Simulation summary

a Si dangling bond (backed by two Ge and one O) with P in place of the Si near the interface of HfO2/SiO2 on Si0.75Ge0.25(001) strained to Si (0.4 Å into the Si0.75Ge0.25 from interface 4, the lower (001) face of Si0.75Ge0.25 against SiO2) was studied in HSE06 hybrid DFT (remark: one site in one model; shallow levels aren't counted), where its stable charge across the gap of Si0.75Ge0.25 equals 0.00 e.

Within r2SCAN meta-GGA, an O vacancy near the SiO₂/Si₀.₇₅Ge₀.₂₅(001) interface, Si₀.₇₅Ge₀.₂₅ coherently strained to Si (1.8 Å into the amorphous SiO2 from interface 1) (remark: one site in one model; shallow levels aren't counted) is found to have a stable charge across the gap of Si0.75Ge0.25 of 0.00 e.